monoclinic ordered Cd$_{0.6}$Hg$_{0.4}$Se$_{0.6}$Te$_{0.4}$ (Cm, no. 8); DFT (r2SCAN); density 6.498 g/cm³; mean distance to the nearest neighbour 2.695 Å; lattice constant a 23.20 Å; lattice constant b 4.473 Å; lattice constant c 6.295 Å; β of the conventional cell 105.7 °
Rb2HfCl6 (P-3m1); evGW0@r2SCAN; calculated smallest direct gap 7.401 eV
tetragonal Ag-Cu compound Ag$_{5}$Cu (P4/mmm, no. 123); WC; density of states within about 0.2 eV of the Fermi level 0.274 states/eV per atom
rhombohedral tin bismuth niobium oxide Sn$_{2}$BiNbO$_{6}$ (R3, no. 146); r2SCAN+rVV10; hole mass (harmonic mean over directions) 0.607 m_e
tetragonal ordered MgMnSi$_{0.75}$Ge$_{0.25}$ (I4mm, no. 107), +1% uniaxial strain parallel to [110]; r2SCAN+rVV10 (remark: not the ground state; doubtful: the cells may be in different spin or electronic states, so their differences needn't come from the stated change); density of states within about 0.4 eV of the Fermi level 0.531 states/eV per atom; spin polarisation near the Fermi level -10.09 %; largest spin moment on one atom 2.782 μB; energy relative to the unstrained cell 1.282 meV/atom; uniaxial stress, positive in tension 0.951 GPa
W4CuAl5 (P4/mmm); DFT (r2SCAN); volume 15.1 Å³/atom
tetragonal zirconium niobium arsenide ZrNbAs (I4/mmm, no. 139), under biaxial strain of +1.6% in the (001) plane; hybrid DFT (HSE06) (remark: without LO-TO splitting); highest zone-center phonon frequency 275 cm-1
Mn2Ge3S2Se3 (R3m), at 0.5 GPa; DFT (r2SCAN); largest spin moment on one atom 4.548 μB
tetragonal palladium germanide Pd$_{2}$Ge (P4/nmm, no. 129); hybrid DFT (HSE06); density of states within about 0.4 eV of the Fermi level 0.156 states/eV per atom
orthorhombic BAl$_{3}$P$_{3}$As (Pmm2, no. 25); GFN1-xTB (tight binding); shear modulus (Hill average) 38.60 GPa; Young's modulus (Hill average) 100.4 GPa; Poisson's ratio (Hill average) 0.300; Vickers hardness (empirical estimate) 5.829 GPa; longitudinal speed of sound in a polycrystal 6.911 km/s; transverse speed of sound in a polycrystal 3.691 km/s
K3GaP2O8 (C2/m); MGGAC; calculated smallest direct gap 5.995 eV
trigonal ordered Cs$_{0.5}$Li$_{0.5}$ZnP (P$\bar{3}$m1, no. 164); DFT (r2SCAN); volume 21.4 Å³/atom
monoclinic La$_{3}$NOSe$_{2}$ (C2/m, no. 12); r2SCAN+D3(BJ)-ATM; hole mass (harmonic mean over directions) 1.417 m_e
hexagonal lithium oxide LiO (P$\bar{6}$m2, no. 187), shear strain of +4.5% between the [0001] and [11$\bar{2}$0] directions; hybrid DFT (HSE06); mean distance to the nearest neighbour 1.763 Å; shortest distance from Li to its first shell of neighbours 1.932 Å; longest distance from Li to its first shell of neighbours 2.225 Å
hexagonal hafnium aluminum carbide Hf$_{5}$AlC$_{2}$ (P$\bar{6}$m2, no. 187); PET-OMAD-S (machine-learned potential); lowest optical phonon at the zone centre (negative if imaginary) 41.90 cm⁻¹
cubic Sc-Ir-Co-Ga compound ScIrCoGa (F$\bar{4}$3m, no. 216); BEEF-vdW; elastic constant C44 91.67 GPa; Poisson's ratio (Hill average) 0.295; longitudinal speed of sound in a polycrystal 5.084 km/s; transverse speed of sound in a polycrystal 2.742 km/s; elastic Debye temperature 373.1 K